DFT results

Calculations on Mo2W (P4/nmm) with DFT-r2SCAN yield a room-temperature resistivity of 6 μΩ cm.
With DFT-PBEsol, we obtain for GeHfO4 (C222_1) an electron effective mass of 0.73 m_e.
Calculations on NbW2HfSi4 (Pmm2) with DFT-PBEsol yield a formation enthalpy of -0.3 eV per atom.
With optB86b-vdW, we obtain for Al2MgB6 (P6/mmm) a D(E) averaged from about 0.2 eV below to about 0.2 eV above E_F of 0.092 states/eV per atom.
Calculations on BaSi6N8O (Imm2) (-2.4% (001) biaxial strain) with DFT-PBEsol yield a lowest zone-center optical phonon frequency (negative if imaginary) of 72.28 1/cm, a mean high-frequency relative permittivity of 4.305 and a directionally averaged long-wavelength refractive index of 2.075.
Calculations on MoNb3 (P4/mmm) with LDA+SOC yield a D(E) averaged from about 0.4 eV below to about 0.4 eV above E_F of 1.139 states/eV per atom.
With HSE06+D3, we obtain for CdI2-type SnSe2 (shear strain of +1.12% between the [11-20] and [0001] directions) an avg. NN distance r_NN of 2.697 angstrom, a shortest center-to-vertex distance in the Se coordination polyhedron of 2.697 angstrom and a maximum first-shell Se–neighbour separation r_max of 2.701 angstrom.
Calculations on Al3Cu2Rh (P4/mmm) with DFT-PBEsol yield a formation enthalpy of -0.5 eV per atom.
With DFT-r2SCAN, we obtain for SnCdSe2 (P4/mmm) (lattice fixed to that of CdHgSe2) a D(E) averaged from about 0.2 eV below to about 0.2 eV above E_F of 0.171 states/eV per atom and a ⟨v_F⟩ of 7.730 10⁵ m/s.
Calculations on MgGeP2O8 (C2/m) (+2% [001] uniaxial strain, lateral dimensions fixed) with DFT (LDA) yield a theoretical electronic band gap of 3.5 eV.
With PET-OMat-S (machine-learned potential), we obtain for Nb2Zr2CN3 (Cmmm) (remark: without LO-TO splitting) a maximum zone-center phonon frequency (no LO-TO splitting) of 639 1/cm.
With DFT-PBEsol, we obtain for ScKC2O6 (R-3) (remark: without LO-TO splitting) a maximum zone-center phonon frequency (no LO-TO splitting) of 1410 1/cm.